DFT results

compound  case  theory  remark  Cl(adsorbate)-Zn(surface) bond distance [Å]  height h above the top non-H atom of the adsorbate-free slab [Å]
hydroxyl-covered wurtzite-type ZnO(0001) bearing 5.6 bridge-bonded OH groups per square nanometer  Cl atom (bonded to Zn of the surface) of reacted AlCl3 (split into AlCl2 (on O and Zn) and Cl (on Zn)), coverage = 0.92/nm2  r²SCAN+rVV10  the slab has an unscreened polarization field; other products may be lower  2.37  0.6